Relaxed structures from a DFT study of interstitial O in InAl3P4 (P-43m)

They can include metastable forms and reference structures, such as a clean host or a free molecule. Learned potentials proposed many of the starting structures, and made any amorphous part.

A periodic cell (Al18In6OP24, charge +2), relaxed in HSE06 with forces of up to 0.17 eV/Å left:
49
Lattice="-5.5794 -5.5794 5.5794 -5.5794 5.5794 5.5794 -5.5794 0 -11.1589" pbc="T T T"
P -6.942 1.396 -7.151
Al -8.364 -2.637 -5.709
Al -8.234 2.765 -5.718
In -5.506 -0.001 -5.634
P -9.507 1.391 -4.271
P -9.582 -4.061 -4.211
P -6.963 -1.467 -4.216
O -11.523 4.049 -4.053
Al -11.127 -2.793 -2.895
Al -8.241 -0.011 -2.863
Al -10.618 2.913 -2.943
Al -2.797 -0.014 -2.795
P -12.758 2.086 -2.128
P -9.634 -1.472 -1.585
P -6.985 -4.091 -1.496
P -15.176 -1.443 -1.52
P -4.153 -1.437 -1.477
P -6.975 1.437 -1.486
P -9.48 4.213 -1.429
In -16.534 0.029 -0.062
Al -8.339 -2.803 -0.035
In -5.59 -0.023 0.02
Al -8.258 2.774 -0.018
In -10.85 -0.218 0.15
P -9.667 -4.124 1.422
P -12.593 -1.454 1.39
P -9.652 1.505 1.433
P -7.074 -1.461 1.46
P -4.157 1.458 1.463
P -7.042 4.104 1.483
P -1.947 -1.89 1.854
Al -13.846 0.079 2.729
Al -11.111 -2.804 2.761
Al -5.699 -2.831 2.828
Al -8.348 0.016 2.806
Al -11.141 2.808 2.752
Al -5.57 2.821 2.794
Al -2.97 0.036 2.907
P -9.69 -1.46 4.103
P -7.056 1.517 4.137
P -7.081 -4.22 4.232
P -4.321 -1.419 4.164
In -11.244 -0.083 5.514
Al -8.583 2.657 5.518
Al -8.398 -2.786 5.604
In -5.669 0.073 5.627
P -7.055 -1.442 7.036
P -9.908 1.403 7.002
Al -8.4 0.081 8.223

A periodic cell (Al18In6OP24), relaxed in HSE06 with forces of up to 0.42 eV/Å left:
49
Lattice="-5.5794 -5.5794 5.5794 -5.5794 5.5794 5.5794 -5.5794 0 -11.1589" pbc="T T T"
P -6.998 -1.424 -9.707
P -7.029 1.478 -7.072
Al -8.355 -2.691 -5.662
In -5.566 -0.004 -5.635
Al -8.359 2.787 -5.581
P -10.003 -3.837 -4.398
P -7.022 -1.444 -4.14
P -9.696 1.457 -4.135
O -9.417 -4.85 -3.301
Al -11.307 -2.627 -2.85
Al -8.366 -0.003 -2.805
Al -2.817 -0.007 -2.847
Al -5.556 2.749 -2.806
Al -11.126 2.792 -2.787
P -9.722 -1.46 -1.497
P -4.11 -1.454 -1.471
P -7.026 1.438 -1.463
P -12.606 1.473 -1.454
P -6.964 -4.129 -1.412
P -15.276 -1.433 -1.444
P -9.67 3.996 -1.346
Al -8.378 -2.799 -0.038
In -11.144 0.002 -0.006
In -5.568 -0.009 -0.019
Al -8.337 2.706 0.07
P -9.706 -4.136 1.407
P -12.559 -1.502 1.443
P -7.065 -1.434 1.417
P -4.13 1.471 1.428
P -9.702 1.415 1.495
P -7.013 4.117 1.458
Al -2.785 0.039 2.748
Al -5.62 -2.745 2.754
Al -8.363 -0.011 2.808
Al -11.15 2.786 2.783
Al -5.559 2.804 2.792
Al -13.775 -0.211 3.006
P -7.13 -4.073 4.023
P -9.722 -1.457 4.108
P -4.149 -1.396 4.064
P -7.036 1.483 4.111
In -5.693 -5.543 5.438
Al -8.403 -2.766 5.555
In -11.109 0.001 5.618
In -5.583 0.036 5.561
Al -8.348 2.819 5.581
P -7.152 -1.328 6.985
P -9.714 1.521 7.042
Al -8.422 0.078 8.384

A periodic cell (Al18In6OP24, charge -1, net moment 1 μB), relaxed in HSE06 with forces of up to 0.15 eV/Å left:
49
Lattice="-5.5794 -5.5794 5.5794 -5.5794 5.5794 5.5794 -5.5794 0 -11.1589" pbc="T T T"
P -7.079 1.447 -7.039
P -9.593 -1.565 -6.95
In -5.508 0.007 -5.691
In -11.085 -0.08 -5.593
Al -8.373 2.763 -5.567
Al -8.158 -3.057 -5.285
P -9.951 -4.118 -4.125
P -7.016 -1.254 -4.144
P -9.726 1.46 -4.125
Al -11.248 -2.756 -2.767
Al -13.933 0.016 -2.8
Al -8.392 0.046 -2.774
Al -2.759 0.032 -2.845
Al -11.116 2.825 -2.775
Al -5.591 2.765 -2.788
P -9.596 4.202 -1.571
P -15.269 -1.455 -1.459
P -9.688 -1.47 -1.47
P -12.569 1.445 -1.524
P -4.002 -1.394 -1.376
P -7.051 1.474 -1.428
P -7.039 -4.116 -1.255
In -11.155 0.001 0.001
In -5.624 -0.014 -0.009
Al -8.396 2.856 -0.03
Al -8.39 -2.746 0.063
P -9.722 -4.126 1.449
P -12.585 -1.526 1.433
P -4.122 1.42 1.449
P -1.465 -1.465 1.464
P -7.023 -1.435 1.505
O -12.756 1.441 1.451
P -9.639 1.488 1.469
P -7.02 4.108 1.468
Al -11.636 2.426 2.418
Al -13.752 0.289 2.527
Al -5.52 -2.748 2.833
Al -2.824 -0.057 2.824
Al -8.354 0.027 2.815
Al -5.566 2.775 2.801
P -7.041 -4.11 4.091
P -9.707 -1.456 4.113
P -6.984 1.421 4.156
In -5.647 5.544 5.535
Al -8.382 -2.806 5.566
In -11.122 -0.029 5.621
Al -8.316 2.73 5.619
P -7.073 -1.442 7.005
P -9.703 1.454 7.051

A periodic cell (Al18In6OP24, charge -2), relaxed in HSE06 with forces of up to 0.18 eV/Å left:
49
Lattice="-5.5794 -5.5794 5.5794 -5.5794 5.5794 5.5794 -5.5794 0 -11.1589" pbc="T T T"
P -7.073 1.447 -7.052
P -9.591 -1.57 -6.95
In -5.499 0.015 -5.679
In -11.091 -0.068 -5.614
Al -8.374 2.764 -5.574
Al -8.1 -3.046 -5.252
P -9.912 -4.12 -4.131
P -7.016 -1.24 -4.139
P -9.738 1.469 -4.127
Al -11.226 -2.76 -2.776
Al -2.844 -0.048 -2.756
Al -8.384 0.06 -2.772
Al -11.128 2.839 -2.768
Al -5.59 2.768 -2.788
P -4.209 -1.574 -1.559
P -9.587 4.207 -1.569
P -9.685 -1.471 -1.475
P -12.581 1.442 -1.524
P -7.024 1.465 -1.418
P -7.038 -4.116 -1.249
In -5.538 -0.068 -0.054
In -11.152 0.013 0.005
In -0.078 -0.029 -0.032
Al -8.391 2.831 -0.034
Al -8.387 -2.754 0.072
P -12.59 -1.521 1.425
P -9.623 1.442 1.435
P -4.136 1.431 1.447
P -9.709 -4.131 1.475
P -7.006 -1.438 1.49
O -12.657 1.493 1.501
P -7.05 4.1 1.489
Al -13.696 0.324 2.532
Al -11.483 2.532 2.525
Al -5.538 -2.754 2.836
Al -2.838 -0.051 2.814
Al -8.333 0.023 2.801
Al -5.585 2.764 2.799
P -7.064 -4.12 4.085
P -9.706 -1.446 4.119
P -4.126 4.125 4.124
P -7.016 1.448 4.173
Al -8.414 2.819 5.548
Al -8.381 -2.804 5.573
In -11.142 -0.033 5.648
P -7.064 -1.434 7.008
P -9.702 1.47 7.048
P -7.067 4.101 7.037
Al -8.368 0.02 8.356

A periodic cell (Al18In6OP24, charge -1, net moment 1 μB), relaxed in HSE06 with forces of up to 0.21 eV/Å left:
49
Lattice="-5.5794 -5.5794 5.5794 -5.5794 5.5794 5.5794 -5.5794 0 -11.1589" pbc="T T T"
P -9.613 -1.561 -6.958
P -7.083 1.429 -7.015
In -5.442 -0.006 -5.734
In -11.104 -0.075 -5.588
Al -8.373 2.795 -5.552
Al -8.188 -2.999 -5.38
P -9.914 -4.125 -4.17
P -7.027 -1.243 -4.131
P -9.722 1.458 -4.125
Al -11.226 -2.795 -2.778
Al -2.836 -0.053 -2.771
Al -11.135 2.827 -2.787
Al -5.611 2.798 -2.793
Al -8.424 0.051 -2.73
P -9.565 4.183 -1.6
P -4.195 -1.566 -1.544
P -9.689 -1.512 -1.466
P -12.575 1.427 -1.531
P -7.023 1.456 -1.432
P -6.996 -4.12 -1.249
In -5.559 -0.077 -0.046
In -11.123 0.012 -0.027
Al -8.383 2.82 -0.035
Al -8.373 -2.785 0.074
P -12.599 -1.43 1.434
P -9.616 1.421 1.427
P -4.144 1.409 1.446
P -9.741 -4.144 1.479
P -7.01 -1.463 1.499
O -12.662 1.778 1.506
P -7.048 4.084 1.485
Al -13.69 0.422 2.526
Al -11.356 2.578 2.61
Al -5.546 -2.798 2.835
Al -2.834 -0.054 2.808
Al -8.334 0 2.806
Al -5.59 2.743 2.797
P -7.068 -4.15 4.094
P -9.7 -1.472 4.121
P -4.125 4.102 4.114
P -7.011 1.419 4.172
In -5.659 5.514 5.539
Al -8.38 -2.83 5.577
Al -8.412 2.775 5.554
In -11.133 -0.067 5.652
P -7.065 -1.466 7.021
P -7.078 4.089 7.029
P -9.704 1.441 7.052
Al -8.367 -0.003 8.356

A periodic cell (Al18In6OP24, charge +1, net moment 1 μB), relaxed in HSE06 with forces of up to 0.56 eV/Å left:
49
Lattice="-5.5794 -5.5794 5.5794 -5.5794 5.5794 5.5794 -5.5794 0 -11.1589" pbc="T T T"
P -7.025 -1.44 -9.665
P -7.038 1.452 -7.035
Al -8.316 -2.659 -5.759
In -5.548 -0.013 -5.602
Al -8.356 2.779 -5.559
P -9.99 -3.741 -4.394
P -7.046 -1.467 -4.145
P -9.693 1.453 -4.127
O -9.343 -4.819 -3.448
Al -11.376 -2.616 -2.781
Al -8.365 -0.004 -2.803
Al -2.791 -0.02 -2.816
Al -5.545 2.736 -2.794
Al -11.114 2.782 -2.782
P -9.719 -1.475 -1.503
P -4.118 -1.453 -1.466
P -7.028 1.437 -1.462
P -12.586 1.452 -1.465
P -6.99 -4.132 -1.429
P -15.247 -1.433 -1.443
P -9.672 4.018 -1.364
Al -8.379 -2.803 -0.028
In -11.137 -0.008 0.007
In -5.577 -0.008 -0.014
Al -8.336 2.719 0.06
P -9.68 -4.145 1.434
P -12.543 -1.522 1.445
P -7.072 -1.434 1.421
P -4.145 1.48 1.435
P -9.704 1.426 1.482
P -7.008 4.121 1.461
Al -5.611 -2.735 2.739
Al -8.375 -0.006 2.802
Al -2.804 0.06 2.755
Al -11.155 2.779 2.78
Al -5.572 2.803 2.801
Al -13.765 -0.224 2.976
P -7.086 -4.044 4.081
P -9.723 -1.455 4.11
P -4.168 -1.375 4.052
P -7.044 1.478 4.112
In -5.745 5.496 5.421
Al -8.422 -2.751 5.578
In -11.121 0.002 5.607
In -5.589 0.051 5.568
Al -8.361 2.811 5.571
P -7.148 -1.329 6.987
P -9.717 1.52 7.035
Al -8.418 0.088 8.37

A periodic cell (Al18In6OP24, charge +2), relaxed in DD-RSH-CAM with forces of up to 0.54 eV/Å left:
49
Lattice="-5.5794 -5.5794 5.5794 -5.5794 5.5794 5.5794 -5.5794 0 -11.1589" pbc="T T T"
P -6.944 1.398 -7.155
Al -8.362 -2.639 -5.711
Al -8.232 2.767 -5.721
In -5.507 -0.002 -5.634
P -9.503 1.395 -4.271
P -9.581 -4.059 -4.211
P -6.967 -1.469 -4.214
O -11.523 4.044 -4.049
Al -11.128 -2.793 -2.895
Al -8.242 -0.011 -2.864
Al -10.616 2.914 -2.945
Al -2.797 -0.013 -2.794
P -12.753 2.084 -2.129
P -9.633 -1.473 -1.588
P -6.987 -4.088 -1.498
P -15.176 -1.443 -1.519
P -4.15 -1.44 -1.48
P -6.978 1.439 -1.487
P -9.476 4.213 -1.432
Al -8.34 -2.802 -0.035
In -16.542 0.019 -0.049
In -5.589 -0.023 0.02
Al -8.259 2.775 -0.018
In -10.862 -0.205 0.136
P -9.665 -4.123 1.424
P -12.595 -1.454 1.391
P -9.651 1.507 1.434
P -7.076 -1.464 1.463
P -4.154 1.459 1.467
P -7.044 4.102 1.485
P -1.942 -1.896 1.856
Al -13.846 0.081 2.728
Al -11.112 -2.803 2.76
Al -5.7 -2.832 2.83
Al -8.348 0.016 2.806
Al -11.142 2.808 2.752
Al -5.57 2.822 2.795
Al -2.966 0.031 2.904
P -9.686 -1.463 4.1
P -7.058 1.519 4.134
P -7.083 -4.221 4.234
P -4.318 -1.422 4.162
In -11.244 -0.083 5.514
Al -8.58 2.659 5.519
Al -8.397 -2.787 5.605
In -5.669 0.074 5.629
P -7.058 -1.444 7.039
P -9.905 1.406 7.005
Al -8.4 0.081 8.225

A periodic cell (Al18In6OP24), relaxed in DD-RSH-CAM with forces of up to 0.22 eV/Å left:
49
Lattice="-5.5794 -5.5794 5.5794 -5.5794 5.5794 5.5794 -5.5794 0 -11.1589" pbc="T T T"
P -7.007 -1.43 -9.703
P -7.038 1.482 -7.075
Al -8.356 -2.696 -5.654
In -5.569 -0.004 -5.64
Al -8.362 2.791 -5.583
P -9.991 -3.849 -4.38
P -7.018 -1.445 -4.138
P -9.689 1.46 -4.131
O -9.408 -4.85 -3.311
Al -11.305 -2.63 -2.849
Al -8.363 -0.004 -2.804
Al -2.813 -0.005 -2.842
Al -11.126 2.793 -2.79
Al -5.554 2.751 -2.807
P -9.716 -1.465 -1.499
P -4.108 -1.455 -1.473
P -15.274 -1.436 -1.453
P -7.028 1.443 -1.469
P -12.603 1.479 -1.455
P -6.976 -4.123 -1.418
P -9.667 3.997 -1.353
In -0.112 0.03 -0.137
Al -8.38 -2.797 -0.032
In -11.144 -0.002 -0.009
In -5.568 -0.004 -0.02
Al -8.337 2.709 0.068
P -9.705 -4.14 1.411
P -12.563 -1.504 1.447
P -7.068 -1.431 1.42
P -4.13 1.474 1.435
P -9.704 1.42 1.492
P -7.015 4.119 1.458
Al -5.617 -2.744 2.751
Al -8.369 -0.008 2.807
Al -2.789 0.036 2.752
Al -11.149 2.787 2.786
Al -5.565 2.803 2.792
Al -13.785 -0.2 2.992
P -7.122 -4.069 4.025
P -9.719 -1.459 4.109
P -4.148 -1.405 4.069
P -7.042 1.481 4.11
Al -8.403 -2.771 5.555
In -11.113 0.006 5.614
In -5.582 0.037 5.563
Al -8.351 2.817 5.58
P -7.153 -1.335 6.985
P -9.709 1.519 7.046
Al -8.414 0.077 8.386

A periodic cell (Al18In6OP24, charge -1, net moment 1 μB), relaxed in DD-RSH-CAM with forces of up to 0.22 eV/Å left:
49
Lattice="-5.5794 -5.5794 5.5794 -5.5794 5.5794 5.5794 -5.5794 0 -11.1589" pbc="T T T"
P -9.588 -1.571 -6.952
P -7.081 1.449 -7.039
In -5.505 0.002 -5.692
In -11.081 -0.083 -5.596
Al -8.375 2.762 -5.567
Al -8.137 -3.072 -5.264
P -9.947 -4.112 -4.12
P -7.021 -1.253 -4.136
P -9.728 1.464 -4.122
Al -11.249 -2.753 -2.762
Al -8.397 0.05 -2.77
Al -2.764 0.024 -2.841
Al -11.118 2.828 -2.774
Al -5.594 2.765 -2.786
P -9.59 4.2 -1.576
P -15.267 -1.459 -1.463
P -9.691 -1.466 -1.467
P -12.576 1.449 -1.525
P -4.014 -1.414 -1.399
P -7.054 1.475 -1.427
P -7.044 -4.109 -1.256
In -11.162 0.01 0.009
In -5.617 -0.025 -0.016
Al -8.398 2.854 -0.03
Al -8.396 -2.744 0.065
P -12.592 -1.526 1.438
P -4.119 1.421 1.447
P -9.723 -4.125 1.453
P -1.468 -1.466 1.465
P -7.028 -1.439 1.506
O -12.739 1.442 1.452
P -9.638 1.493 1.477
P -7.022 4.105 1.467
Al -11.636 2.425 2.418
Al -13.731 0.312 2.512
Al -5.522 -2.748 2.833
Al -2.826 -0.055 2.823
Al -8.351 0.027 2.815
Al -5.567 2.771 2.797
P -7.044 -4.11 4.088
P -9.703 -1.46 4.108
P -6.985 1.424 4.154
In -5.643 5.544 5.535
Al -8.379 -2.806 5.566
In -11.122 -0.029 5.617
Al -8.322 2.736 5.612
P -7.073 -1.442 7.009
P -9.703 1.458 7.051
Al -8.357 0.017 8.356

A periodic cell (Al18In6OP24, charge -2), relaxed in DD-RSH-CAM with forces of up to 0.22 eV/Å left:
49
Lattice="-5.5794 -5.5794 5.5794 -5.5794 5.5794 5.5794 -5.5794 0 -11.1589" pbc="T T T"
P -7.075 1.452 -7.048
P -9.589 -1.577 -6.947
In -5.495 0.014 -5.683
In -11.089 -0.07 -5.608
Al -8.377 2.766 -5.572
Al -8.092 -3.056 -5.243
P -9.911 -4.115 -4.125
P -7.016 -1.244 -4.14
P -9.734 1.47 -4.121
Al -11.227 -2.756 -2.771
Al -2.846 -0.049 -2.76
Al -8.381 0.057 -2.771
Al -11.131 2.844 -2.778
Al -5.594 2.766 -2.788
P -4.205 -1.581 -1.563
P -9.583 4.205 -1.581
P -9.684 -1.47 -1.47
P -12.578 1.449 -1.525
P -7.03 1.469 -1.417
P -7.043 -4.112 -1.249
In -5.542 -0.07 -0.058
In -11.158 0.014 0.009
In -0.071 -0.029 -0.033
Al -8.391 2.84 -0.034
Al -8.383 -2.749 0.077
P -12.595 -1.522 1.43
P -1.496 -1.473 1.449
P -9.624 1.448 1.431
P -4.136 1.424 1.447
P -9.709 -4.127 1.476
P -7.006 -1.434 1.502
O -12.657 1.492 1.501
P -7.046 4.103 1.489
Al -13.688 0.332 2.526
Al -11.492 2.523 2.518
Al -5.54 -2.76 2.842
Al -2.837 -0.052 2.821
Al -8.339 0.028 2.801
Al -5.583 2.763 2.795
P -7.07 -4.125 4.09
P -9.705 -1.452 4.115
P -7.009 1.442 4.168
Al -8.412 2.809 5.544
Al -8.384 -2.805 5.576
In -11.141 -0.031 5.643
P -7.068 -1.436 7.013
P -9.704 1.471 7.05
Al -8.364 0.027 8.356
P -9.698 -1.456 9.694

A periodic cell (Al18In6OP24, charge -1, net moment 1 μB), relaxed in DD-RSH-CAM with forces of up to 0.18 eV/Å left:
49
Lattice="-5.5794 -5.5794 5.5794 -5.5794 5.5794 5.5794 -5.5794 0 -11.1589" pbc="T T T"
P -9.606 -1.576 -6.956
P -7.083 1.432 -7.014
In -5.434 -0.01 -5.744
In -11.099 -0.08 -5.59
Al -8.372 2.793 -5.545
Al -8.178 -3.008 -5.371
P -9.912 -4.119 -4.168
P -7.032 -1.247 -4.126
P -9.725 1.46 -4.12
Al -11.228 -2.789 -2.776
Al -2.841 -0.054 -2.768
Al -11.135 2.832 -2.785
Al -5.617 2.795 -2.795
Al -8.429 0.052 -2.725
P -4.193 -1.582 -1.553
P -9.552 4.188 -1.618
P -9.688 -1.514 -1.462
P -12.578 1.429 -1.53
P -7.029 1.457 -1.43
P -6.996 -4.114 -1.25
In -5.555 -0.081 -0.054
In -11.128 0.013 -0.023
Al -8.388 2.826 -0.038
Al -8.372 -2.782 0.08
P -12.606 -1.425 1.441
P -9.618 1.424 1.428
P -4.143 1.403 1.448
P -9.742 -4.144 1.479
P -7.008 -1.46 1.503
P -1.504 -1.488 1.453
O -12.665 1.801 1.508
P -7.054 4.082 1.491
Al -13.67 0.453 2.508
Al -11.365 2.57 2.599
Al -5.549 -2.801 2.838
Al -2.836 -0.056 2.817
Al -8.336 0 2.807
Al -5.587 2.742 2.796
P -7.07 -4.153 4.099
P -9.702 -1.476 4.116
P -4.115 4.096 4.111
P -7.008 1.418 4.168
In -5.653 5.508 5.539
Al -8.386 -2.831 5.576
Al -8.408 2.772 5.553
In -11.134 -0.071 5.653
P -7.069 -1.47 7.019
P -9.705 1.444 7.052
Al -8.367 -0.003 8.352

A periodic cell (Al18In6OP24, charge +1, net moment 1 μB), relaxed in DD-RSH-CAM with forces of up to 0.21 eV/Å left:
49
Lattice="-5.5794 -5.5794 5.5794 -5.5794 5.5794 5.5794 -5.5794 0 -11.1589" pbc="T T T"
P -7.027 -1.449 -9.665
P -7.043 1.458 -7.033
Al -8.311 -2.658 -5.759
In -5.552 -0.014 -5.598
Al -8.357 2.782 -5.555
P -9.962 -3.744 -4.369
P -7.046 -1.468 -4.138
P -9.697 1.458 -4.128
O -9.336 -4.832 -3.469
Al -11.377 -2.619 -2.778
Al -8.375 -0.006 -2.807
Al -2.8 -0.015 -2.816
Al -5.552 2.741 -2.784
Al -11.112 2.785 -2.779
P -9.717 -1.481 -1.503
P -4.119 -1.456 -1.467
P -15.244 -1.442 -1.451
P -7.036 1.429 -1.464
P -12.586 1.454 -1.468
P -6.996 -4.126 -1.435
P -9.668 4.022 -1.366
Al -8.381 -2.808 -0.026
In -11.133 -0.008 0.006
In -5.576 -0.007 -0.01
Al -8.33 2.724 0.059
P -9.691 -4.137 1.441
P -12.544 -1.519 1.449
P -7.076 -1.439 1.422
P -4.132 1.483 1.433
P -9.694 1.429 1.482
P -7.012 4.127 1.468
Al -5.609 -2.731 2.743
Al -8.365 -0.002 2.804
Al -2.798 0.061 2.753
Al -11.151 2.777 2.778
Al -5.571 2.799 2.791
Al -13.777 -0.208 2.965
P -4.157 -1.376 4.049
P -7.085 -4.045 4.078
P -9.714 -1.453 4.104
P -7.039 1.485 4.118
In -5.751 5.481 5.411
Al -8.416 -2.748 5.574
In -11.128 0.001 5.598
In -5.588 0.042 5.57
Al -8.37 2.806 5.575
P -7.154 -1.332 6.996
P -9.728 1.518 7.037
Al -8.423 0.093 8.371

A periodic cell (Al18In6OP24, charge -1, atomic moments summing to 0.5 μB), relaxed in r2SCAN with forces of up to 0.38 eV/Å left:
49
Lattice="-5.5794 -5.5794 5.5794 -5.5794 5.5794 5.5794 -5.5794 0 -11.1589" pbc="T T T"
P -9.589 -1.56 -6.963
P -7.081 1.449 -7.038
P -9.698 4.122 -7.032
In -5.505 0.014 -5.685
In -11.084 -0.085 -5.601
Al -8.378 2.76 -5.564
Al -8.143 -3.067 -5.273
P -9.947 -4.115 -4.121
P -7.014 -1.254 -4.143
P -9.736 1.456 -4.127
Al -11.248 -2.756 -2.765
Al -2.767 0.018 -2.838
Al -8.387 0.051 -2.777
Al -11.117 2.829 -2.776
Al -5.595 2.765 -2.789
P -9.602 4.203 -1.56
P -9.682 -1.467 -1.479
P -12.572 1.446 -1.527
P -4.019 -1.402 -1.394
P -7.042 1.467 -1.422
P -7.041 -4.115 -1.258
In -11.158 0 -0.003
In -5.614 -0.03 -0.01
In -0.068 -0.03 -0.039
Al -8.388 2.85 -0.032
Al -8.39 -2.745 0.061
P -12.588 -1.528 1.429
P -4.125 1.431 1.447
P -9.716 -4.121 1.456
P -1.468 -1.467 1.46
P -7.03 -1.436 1.509
O -12.74 1.442 1.452
P -9.632 1.481 1.466
P -7.02 4.107 1.464
Al -11.622 2.424 2.418
Al -13.735 0.302 2.516
Al -5.526 -2.75 2.832
Al -8.351 0.026 2.823
Al -2.822 -0.048 2.816
Al -5.573 2.773 2.803
P -7.046 -4.111 4.088
P -9.705 -1.465 4.115
P -6.989 1.428 4.165
Al -8.371 -2.801 5.572
In -11.124 -0.031 5.618
Al -8.338 2.741 5.609
P -7.071 -1.431 7.016
P -9.707 1.454 7.052
Al -8.365 0.017 8.366
